{"formula": "MoCoNi2Si5", "sg": "Imm2, orthorhombic", "xc": "r2SCAN+rVV10", "density of states N(E) averaged over approximately E_F ± 0.2 eV [states/eV per atom]": 0.492}
{"formula": "CoGaGe", "case": "film, in (110) orientation,, ~10 Å thick, indexed on the ordered crystal's axes, outermost Co replaced by Mn", "xc": "AM05", "density of states N(E) averaged over approximately E_F ± 0.2 eV [states/eV per atom]": 0.631, "spin polarisation of the electronic states near the Fermi level [%]": 0.05, "maximum site-projected spin moment [μB]": 3.263}
{"formula": "WCo2Ni", "sg": "I-4m2, tetragonal", "xc": "PBEsol+SOC", "density of states N(E) averaged over approximately E_F ± 0.2 eV [states/eV per atom]": 1.151, "maximum site-projected spin moment [μB]": 0.660, "largest orbital moment magnitude on any atom [μB]": 0.052}
{"formula": "Nb5IrRh4(101) surface", "sg": "P4/mmm, tetragonal", "case": "t_film = 8.4 Å", "xc": "r2SCAN", "remark": "doubtful", "density of states N(E) averaged over approximately E_F ± 0.2 eV [states/eV per atom]": 0.879}